Computed values

cubic Laves phase HfW2, rhenium dopant on a tungsten site (Re_W), 1 in 16 by optB88-vdW (remark: doubtful: it includes the strain energy of another functional's geometry) -> substitutional energy -0.54 eV
NiCdSn2 in P-3m1, (10-10) surface, 3.7 Å film by vdW-DF2 -> WF 4.26 eV
γ-TiCu(100), 6.3 Å film by EAM (force field) -> surface energy γ 1.69 J m⁻²
Ge3 Si2 Sn1 in Cm by PBEsol -> lattice parameter a 13.38 angstrom, cell length b 4.048 angstrom, c 11.47 angstrom
Mg4 O5 Zn1(010) in Immm, 6.3 Å film by PBEsol -> surface energy γ 0.96 J m⁻²
Br1 Cl5 Cs2 Pb1 Sn1 in P4/mmm by HSE06 (remark: doubtful: it includes the strain energy of another functional's geometry) -> mixing energy relative to Cs2PbSnBr6 and Cs2PbSnCl6 in the P4/mmm structure -0.920 meV atom⁻¹
Cd2AlIn3O8 in R-3m by PBE -> crystal density 6.348 g/cm3, mean distance to the closest neighbouring atom 2.086 angstrom, lattice parameter a 6.506 angstrom, c 15.51 angstrom, average nearest-neighbor distance around In (CN = 6) 2.202 angstrom, average nearest-neighbor distance around Al (CN = 6) 1.998 angstrom
Li8SO3 in Pm-3m by PBEsol -> ε_s 9.9
Nb6Fe7 in R-3m by optB86b-vdW (remark: doubtful: it includes the strain energy of another functional's geometry) -> heat of formation -0.14 eV per atom
MoWO6 in P4/mmm by PBE -> mixing energy relative to WO3 and MoO3 in the Pm-3m structure 1.559 meV atom⁻¹
wurtzite SiC(10-10), 8.0 Å film, hydrogen-capped by PBE -> calculated direct band gap 3.228 eV [observed: bulk SiC (cubic, F-43m): smallest direct gap 6.0 eV (300 K)]
Al1 Cu1, (001) slab, about 13 Å thick (on the ordered crystal's own axes), with Au for the outermost Cu by r²SCAN -> WF 4.78 eV
Ni3 Pt1 Si4 in Pm, neutral carbon in an interstitial position (C_i), 32-atom cell by r²SCAN -> electronic DOS in a window of about ±0.4 eV centered on the Fermi energy 0.289 states/eV per atom
TiIrO4 in Cmmm, (010) surface, 9.7 Å film by MACE-MPA-0 (machine-learned potential) -> surface energy γ 0.60 J m⁻²
Ge1 N2 O1 Si1(100) in P21, 4.8 Å film by PBE -> surface energy γ 1.55 J m⁻²
Cu1 O1(101) in P42/mmc, 5.1 Å film by PBE -> mean distance to the closest neighbouring atom 1.873 angstrom, slab thickness d between the centres of the outermost atoms 3.619 angstrom, shortest interatomic distance 1.846 angstrom
Cd1 S2 Se1 Zn2(100) in Imm2, 7.9 Å film by HSE06@PBE -> ionisation energy 6.54 eV
MgSiO3 perovskite, neutral silicon vacancy (V_Si), 40-atom cell, from the pure elements by PBEsol+D3 (remark: doubtful: it includes the strain energy of another functional's geometry) -> formation enthalpy 14.31 eV
Mo1 Nb1 S4 in Pmma, neutral fluorine in an interstitial position (F_i), 24-atom cell, from the pure elements by PET-MAD-S 1.6 (machine-learned potential) (remark: doubtful: it includes the strain energy of another functional's geometry) -> formation enthalpy -0.29 eV
Pb5 Se1 Te4 in R-3m by PBEsol -> heat of formation -0.40 eV per atom
rocksalt RbCl(001), 16.7 Å film by r²SCAN -> calculated band-gap energy 5.47 eV [observed: bulk RbCl (Fm-3m): band gap 8.29 eV]
Hf2CN in C2/m, (010) surface, 6.5 Å film by PET-OMat-S (machine-learned potential) -> surface energy γ 2.87 J m⁻²
Ag1 Mg1 N1(010) in Pnma, 7.1 Å film by vdW-DF-C09 (remark: doubtful: it includes the strain energy of another functional's geometry) -> surface energy γ 1.51 J m⁻²
wurtzite GaAs in P63mc, Al substituting for Ga, 1 in 24 by PET-MAD-S 1.6 (machine-learned potential) -> substitutional energy -0.33 eV
Mo1 O4 W1 in Cm by HSE06 -> calculated band-gap energy 1.44 eV
Pt4 S1 Te7 in P3, bromine dopant on a tellurium site (Br_Te) (site 2 of 3), 1 in 21 by PET-MAD-S 1.6 (machine-learned potential) (remark: doubtful: it includes the strain energy of another functional's geometry) -> substitutional energy 0.58 eV
Cu2 Te2 Tl1 in I4/mmm, neutral thallium vacancy (V_Tl), 25-atom cell by BLYP -> electronic DOS in a window of about ±0.4 eV centered on the Fermi energy 0.383 states/eV per atom
GeSiO4 in P21, (001) surface, 7.1 Å film by PET-MAD-S 1.6 (machine-learned potential) -> surface energy γ 1.70 J m⁻²
2H-SiGe, phosphorus dopant on a germanium site (P_Ge), 1 in 24 by GFN1-xTB (tight binding) -> calculated largest gap near E_F 0.494 eV, calculated electronic gap between occupied and empty levels 0.000 eV [observed: Si0.5Ge0.5 (alloy, amorphous): optical gap 1.43 eV (film, hydrogenated a-Si,Ge:H, about 50 at.% Ge, magnetron sputtered, Tauc plot)]
In2SeS in R3m, sheet, 1 layer by PBE0@PBE -> calculated direct band gap 3.289 eV
B1 Ga1 P2 in R3m by PBEsol (remark: doubtful) -> calculated largest gap near E_F 0.404 eV, calculated electronic gap between occupied and empty levels 0.404 eV
Mo1 Si8 V1 W2 in P-1 by PET-OMAD-S (machine-learned potential) -> mean atomic volume 13.1 Å3/atom